DFT results

α-cristobalite SiO2(101) with 4.9 single silanols per nm², reaction O-AlMe2* + O3 → O-AlMe(CH2-OOOH)* (oxidant's insertion; following O-H* + AlMe3 → O-AlMe2* + CH4; the grafted Al is bonded to one O and one OH of the surface), 1.63 nm² cell
functional: r2SCAN+rVV10
zero-point correction to Ea from the adsorbed state: -0.03 eV
zero-point vibrational contribution to the energy of the activated complex, relative to the separated reactants: 0.00 eV
ZPE(adsorbed state before reaction) − ZPE(separated reactants): 0.03 eV
zero-point energy correction to the reaction energy from the separated reactants to the product: 0.16 eV

InGaZnO4 (amorphous, quench rate = 3 K/ps), Zn atom (bonded to 6 O; to 5 O without the defect; 2.77 Å from the defect) at interstitial H (charge -1; as a hydroxyl; nearest metals Zn at 2.5 Å, Zn at 2.6 Å, Ga at 2.7 Å, Zn at 2.8 Å and Ga at 3.2 Å)
functional: LAK on r2SCAN geometries
remark: such values missed their lab check; a learned potential made the glass; metals trap two of the electrons, and in HSE06 such forms are almost never as stable as charge +1; includes a lasting rearrangement of the glass
⁶⁷Zn NMR quadrupolar coupling parameter C_Q: 10.3 MHz